| crystal | system | functional | remark | result |
|---|---|---|---|---|
| polar o-ZrO2 with 6.25% of the cations replaced by Ho and 1.56% of the O sites left vacant as compensation | stress-free, one quasi-random Zr30Ho2O63 cell, single domain, axis 1 the long one and 3 along the polarization as counted from fluorite | r2SCAN meta-GGA | not checked against measurements | piezoelectric constant d33 -1.7 pm/V; piezoelectric constant d31 -2.7 pm/V; piezoelectric constant d32 -3.2 pm/V; piezoelectric constant d15 -3.2 pm/V; piezoelectric constant d24 8.9 pm/V; piezoelectric constant d33,f of a clamped film (along c) -3.53 pm/V |
| wurtzite ZnO with Li on 4.17% of the cation sites and compensating vacancies on 2.08% of the O sites | stress-free, one quasi-random Zn46Li2O47 cell, single domain | r2SCAN+rVV10 | this method missed its lab check | piezoelectric constant d33 13.5 pm/V; piezoelectric constant d31 -6.7 pm/V; piezoelectric constant d15 -14.9 pm/V; piezoelectric constant d33,f of a clamped film (along c) 6.39 pm/V |
| polar orthorhombic (Pca21) ZrO2 with Mg on 6.25% of the cation sites and W on 6.25% of the cation sites | stress-free, one quasi-random Zr28Mg2W2O64 cell, single domain, axis 1 the long one and 3 along the polarization as counted from fluorite | DFT-LDA | not checked against measurements | piezoelectric constant d33 -3.5 pm/V; piezoelectric constant d31 -2.2 pm/V; piezoelectric constant d32 -2.4 pm/V; piezoelectric constant d15 -2.6 pm/V; piezoelectric constant d24 9.8 pm/V; piezoelectric constant d33,f of a clamped film (along c) -5.04 pm/V |
| Cd-doped wurtzite ZnS with Cd on 50% of cation sites | stress-free, one quasi-random Zn24Cd24S48 cell, single domain | r2SCAN meta-GGA | not checked against measurements; uncertain, as one strain is very soft | piezoelectric constant d33 5.1 pm/V; piezoelectric constant d31 -2.8 pm/V; piezoelectric constant d15 -7.8 pm/V |
| wurtzite ZnO doped with Ce (4.17% of cation sites), charge-compensated by cation vacancies (4.17% of cation sites) | stress-free, one quasi-random Zn44Ce2O48 cell, single domain | HSE06 hybrid DFT | the same calculation in r2SCAN+rVV10 missed its lab check | piezoelectric constant d33 8.8 pm/V; piezoelectric constant d31 -5.0 pm/V; piezoelectric constant d15 -12.4 pm/V; piezoelectric constant d33,f of a clamped film (along c) 4.35 pm/V |
| polar orthorhombic (Pca21) HfO2 with Ho on 6.25% of the cation sites and compensating vacancies on 1.56% of the O sites | stress-free, one quasi-random Hf30Ho2O63 cell, single domain, axis 1 the long one and 3 along the polarization as counted from fluorite | r2SCAN+rVV10 | not checked against measurements | piezoelectric constant d33 -2.2 pm/V; piezoelectric constant d31 -2.0 pm/V; piezoelectric constant d32 -2.1 pm/V; piezoelectric constant d15 -2.2 pm/V; piezoelectric constant d24 6.6 pm/V; piezoelectric constant d33,f of a clamped film (along c) -3.46 pm/V |
| polar orthorhombic (Pca21) Hf0.5Zr0.5O2 with Sr on 3.12% of the cation sites and W on 3.12% of the cation sites | stress-free, one quasi-random Hf15Zr15SrWO64 cell, single domain, axis 1 the long one and 3 along the polarization as counted from fluorite | r2SCAN meta-GGA | not checked against measurements | piezoelectric constant d33 -2.1 pm/V; piezoelectric constant d31 -7.8 pm/V; piezoelectric constant d32 -1.8 pm/V; piezoelectric constant d15 -5.3 pm/V; piezoelectric constant d24 7.8 pm/V; piezoelectric constant d33,f of a clamped film (along c) -4.53 pm/V |
| wurtzite GaN alloyed with Be and Hf at 16.7% and 16.7% of the cation sites, respectively | stress-free, one quasi-random Ga32Be8Hf8N48 cell, single domain | DFT (PBEsol) | the same calculation in r2SCAN+rVV10 missed its lab check | piezoelectric constant d33 11.2 pm/V; piezoelectric constant d31 -4.5 pm/V; piezoelectric constant d15 -2.5 pm/V; piezoelectric constant d33,f of a clamped film (along c) 7.28 pm/V |
| wurtzite Al0.67Sc0.33N in which Hf replaces 8.33% of the cations and C replaces 8.33% of the anions | stress-free, one quasi-random Al28Sc16Hf4C4N44 cell, single domain | r2SCAN+rVV10 | this method missed its lab check | piezoelectric constant d33 34.0 pm/V; piezoelectric constant d31 -11.7 pm/V; piezoelectric constant d15 -1.6 pm/V; piezoelectric constant d33,f of a clamped film (along c) 16.69 pm/V |
| polar orthorhombic (Pca21) Hf0.75Zr0.25O2 with Gd on 12.5% of the cation sites and compensating vacancies on 3.12% of the O sites | stress-free, one quasi-random Hf21Zr7Gd4O62 cell, single domain, axis 1 the long one and 3 along the polarization as counted from fluorite | HSE06 hybrid DFT | not checked against measurements | piezoelectric constant d33 -0.7 pm/V; piezoelectric constant d31 -0.1 pm/V; piezoelectric constant d32 -2.4 pm/V; piezoelectric constant d15 1.7 pm/V; piezoelectric constant d24 7.7 pm/V; piezoelectric constant d33,f of a clamped film (along c) -1.56 pm/V |
| polar orthorhombic (Pca21) HfO2 with C on 1.56% of the anion sites and compensating vacancies on 1.56% of the O sites | stress-free, Hf32CO62 cell, single domain, axis 1 the long one and 3 along the polarization as counted from fluorite | DFT (PBEsol) | not checked against measurements | piezoelectric constant d33 -1.3 pm/V; piezoelectric constant d31 -2.6 pm/V; piezoelectric constant d32 -1.5 pm/V; piezoelectric constant d15 -1.9 pm/V; piezoelectric constant d24 9.1 pm/V; piezoelectric constant d33,f of a clamped film (along c) -2.57 pm/V |
| polar orthorhombic (Pca21) ZrO2 with Zn on 6.25% of the cation sites and Mo on 6.25% of the cation sites | stress-free, one quasi-random Zr28Zn2Mo2O64 cell, single domain, axis 1 the long one and 3 along the polarization as counted from fluorite | r2SCAN meta-GGA | not checked against measurements | piezoelectric constant d33 -4.1 pm/V; piezoelectric constant d31 -21.3 pm/V; piezoelectric constant d32 -5.3 pm/V; piezoelectric constant d15 -10.4 pm/V; piezoelectric constant d24 8.9 pm/V; piezoelectric constant d33,f of a clamped film (along c) -8.01 pm/V |